First-principles data

Formula & System & Method & Remark & Optical (conductivity) effective mass of electrons in the a direction (undoped host, RBA, same carrier density) [m_0] & Optical effective mass along b of the undoped host in the rigid-band approximation at the same electron concentration [m_0] & Optical effective mass along the c axis (undoped host, rigid bands, same electron concentration) [m_0] \\
\hline
MgZnO$_{2}$ (Pmc21) with Ta replacing 6.25% of the Mg atoms, i.e. 1.3×10²¹ Ta atoms per cm³ & ordered alloy, periodic array of neutral dopants, at the undoped r2SCAN lattice, site symmetry 1, no spin-orbit coupling & r²SCAN & the same calculation in HSE06 missed its lab check; another form is close in energy, and other methods may prefer it & 0.496 & 0.516 & 0.505 \\
Mo:MgZnO$_{2}$ (Pmc2₁) at [Mo] = 6.6×10²⁰ cm⁻³, i.e. 3.12% of the Zn sites & ordered alloy, periodic array of neutral dopants, at the undoped r2SCAN lattice, site symmetry 1, no spin-orbit coupling & r²SCAN & the same calculation in HSE06 missed its lab check; another form is close in energy, and other methods may prefer it & 0.429 & 0.448 & 0.439 \\